Simulation summary

At the DFT-r2SCAN level, ordered CsBr$_{0.5}$I$_{0.5}$ (P4/mmm) shows a volume per atom of 44.7 Å³/atom.
At the DFT-r2SCAN level, a (11-20)-oriented CaFCl surface (P6$_3$/mmc) (thickness t = 7.9 Å) shows a specific surface energy of 0.58 J/m².
At the DFT-r2SCAN level, a neutral Zn vacancy in PtZn2 (Fm-3m) (24-atom cell) shows a mean radial displacement of the defect's first coordination shell (positive outward) of -0.017 Å and a maximum host-atom displacement of 0.023 Å.
According to r2SCAN+D4, a (100)-oriented magnesium oxide surface (P4$_2$/mnm) (thickness t = 11.1 Å) (remark: doubtful: it includes the strain energy of another functional's geometry) has a specific surface energy of 1.08 J/m². Experimentally, MgO (Fm-3m) has a surface energy of 1.15 J/m² ((100) face, 293 K, effective fracture surface energy, may include plastic work, cleavage).